Compound  Space group  Case  Functional  Remark  Result
Na2AcYS4  P2/m  neutral point defect Vac_{S} (next to 1 Ac, 3 Na and 2 Y), 32-atom cell  r2SCAN50  -  calculated largest spacing between adjacent energy levels near the Fermi level 3.127 eV; calculated ε(lowest unoccupied) − ε(highest occupied) 2.594 eV
LaZnGa3  -  slab model of the (100) surface, about 9 Å thick, with Al for the outermost Ga  MVS  doubtful  density of states within about 0.2 eV of the Fermi energy 0.447 states/eV per atom
Mg3V2O8  Cmce  point defect Pt_{Mg} (site 1 of 2), 1 in 6  hybrid DFT (HSE06)  doubtful: it includes the strain energy of another functional's geometry  substitutional energy 7.2 eV
Ni2AgCuAl6  P3m1  (11-20) surface plane, 6.2 Å film  hybrid DFT (HSE06)  -  calculated E_gap 0.0 eV